Calculated properties

crystal	space group	functional	remark	formation energy [eV/atom]
Ag2SeS3Ta2O14	Pm, No. 6	MACE-MPA-0+D3(BJ) (machine-learned potential)	-	-1.7
ZrTi2Re8Al	P3m1, No. 156	DFT-LDA	doubtful: it includes the strain energy of another functional's geometry	-0.2
Hf3ZrCo4Ni4In4	P-43m	HSE06 hybrid DFT	-	-0.5
InAl3BAs5	R3m, No. 160	r2SCAN meta-GGA	-	-0.3